## amorphous HfO2 with 6.7 OH/nm², reaction O-H* + GeCl4 → O-GeCl3* + HCl, 1.19 nm² periodic slab model
HSE06-D3(BJ)//r²SCAN+rVV10 results
remark: r2SCAN+rVV10 missed its lab check on barriers; a higher saddle may lie on the way; one patch of a glass that a learned potential made; the saddle may be that of another motion
barrier height measured from the adsorbed state: 0.52 eV
saddle-point energy relative to the isolated reactants: -0.92 eV